DFT results

Fe2Co2PtNi [P4mm] | SevenNet-0 (machine-learned potential) | lowest optical phonon at the zone centre (negative if imaginary) 78.76 cm⁻¹
cubic perovskite PbTiO3 | GGA-PBE | lowest optical phonon at the zone centre (negative if imaginary) -181.3 cm⁻¹ | mean electronic relative permittivity 8.534 | long-wavelength refractive index (mean over directions) 2.921 | birefringence (extraordinary less ordinary index) 0.000; vs experiment: PbTiO3 (P4mm): electronic permittivity 7 (300 K), refractive index 2.668 (ceramic, at 633 nm)
LaCuNCl [R3m], at 1.5 GPa | GGA-PBE | lowest optical phonon at the zone centre (negative if imaginary) 94.55 cm⁻¹ | mean electronic relative permittivity 5.340
Pb2SbBr [P3m1], fixed Pb2SbI cell | PET-MAD-S 1.6 (machine-learned potential) | lowest optical phonon at the zone centre (negative if imaginary) 41.56 cm⁻¹
NiRu [P4/mmm] | GGA-PBE | lowest optical phonon at the zone centre (negative if imaginary) 173.7 cm⁻¹
AgAlSSe [R3m] | MACE-MPA-0 (machine-learned potential) | lowest optical phonon at the zone centre (negative if imaginary) 40.88 cm⁻¹
Y3SiF5 [P-62m] | PET-MAD-S 1.6 (machine-learned potential) | lowest optical phonon at the zone centre (negative if imaginary) 74.28 cm⁻¹
MgTiO3 [Pm-3m] | GGA-PBEsol (remark: doubtful) | lowest optical phonon at the zone centre (negative if imaginary) -248.4 cm⁻¹
InGaAlP3 [P3m1] | PET-MAD-S 1.6 (machine-learned potential) | lowest optical phonon at the zone centre (negative if imaginary) 58.11 cm⁻¹
Ga4AlAsPSb3 [Cm] | PET-MAD-S 1.6+D3(BJ) (machine-learned potential) | lowest optical phonon at the zone centre (negative if imaginary) 55.38 cm⁻¹
Cd2ZnTe3 [Imm2], biaxial ε_∥ = -2%, (010) plane | bond-order (force field) | lowest optical phonon at the zone centre (negative if imaginary) 60.51 cm⁻¹
CdHgSSe [P3m1] | GGA-PBEsol | lowest optical phonon at the zone centre (negative if imaginary) 27.84 cm⁻¹
ScGaAl2N4 [P-42m], -1.6% biaxial strain in the (001) plane | GGA-PBEsol | lowest optical phonon at the zone centre (negative if imaginary) 208.9 cm⁻¹ | mean electronic relative permittivity 5.691
Cd4SSe2Te [Pm] | GGA-PBEsol | lowest optical phonon at the zone centre (negative if imaginary) 23.31 cm⁻¹
SC16 GaAs | Tersoff (force field) | lowest optical phonon at the zone centre (negative if imaginary) 49.25 cm⁻¹
ZnSiO3 [R3m] | MACE-MPA-0+D3(BJ) (machine-learned potential) | lowest optical phonon at the zone centre (negative if imaginary) 76.98 cm⁻¹
CaMnNiP2 [I-4m2] | SevenNet-0 (machine-learned potential) (remark: doubtful: it relaxed to a cell whose proportions differ from the given one's by over 8%) | lowest optical phonon at the zone centre (negative if imaginary) 162.9 cm⁻¹
WTiO4 [Cmmm] | GGA-PBEsol | lowest optical phonon at the zone centre (negative if imaginary) 67.19 cm⁻¹
ScInO3 [R-3c] | SevenNet-0 (machine-learned potential) | lowest optical phonon at the zone centre (negative if imaginary) -138.7 cm⁻¹
Zn2NCl [P3m1] | LDA | lowest optical phonon at the zone centre (negative if imaginary) 74.05 cm⁻¹
GaAlSb2 [P3m1] | PET-OMAD-S (machine-learned potential) | lowest optical phonon at the zone centre (negative if imaginary) 29.47 cm⁻¹
Ca2TiSiO6 [P4/mmm] | MACE-MPA-0 (machine-learned potential) | lowest optical phonon at the zone centre (negative if imaginary) -157.1 cm⁻¹
MgZn3O4 [I-42m], biaxial ε_∥ = -0.75%, (001) plane | GGA-PBE | lowest optical phonon at the zone centre (negative if imaginary) 132.5 cm⁻¹
RuCoPtSi6 [P3m1] | PET-OMat-S (machine-learned potential) | lowest optical phonon at the zone centre (negative if imaginary) 62.12 cm⁻¹